Calculated properties

Calculations on a nanosheet of CdBr2 (two layers, turned 180°, Br over Br) with HSEsol yield an ionization potential of 8.1 eV.
With DFT-LDA, we obtain for a sheet of BiSbSeTe2 (two layers, parallel, Te over Sb) (remark: doubtful) an ionization potential of 5.3 eV.
Calculations on a nanosheet of Bi2Se3 with PBE+D3 yield an ionization potential of 6.0 eV.
With r2SCAN meta-GGA, we obtain for a sheet of SnSb2Te4 (two layers, turned 180°, Te over Te) an ionization potential of 4.9 eV.
Calculations on a nanosheet of BiSbSe2Te (two layers, turned 180°, Se over Te) with revPBE+D3(BJ) (remark: doubtful) yield an ionization potential of 5.1 eV.
With DFT-LDA, we obtain for a nanosheet of PtSe2 (two layers, turned 180°, Se over a deeper Se) (remark: doubtful) an ionization potential of 5.1 eV.
Calculations on a nanosheet of GaSe with HSE06 hybrid DFT yield an ionization potential of 6.3 eV.
Calculations on a nanosheet of Bi2Te2Se (two layers, turned 180°, Te over Te) with PBE+D3 yield an ionization potential of 5.3 eV.